DFT results

CaF2 [Pnma], (001) surface, 13.9 Å film; PBE0@PBE; calculated band gap: 9.19 eV [experiment: bulk CaF2 (Fm-3m): band gap = 12.0 eV (298 K)]
O6PbSnTiZr [Pmm2]; HSE03; calculated band gap: 2.42 eV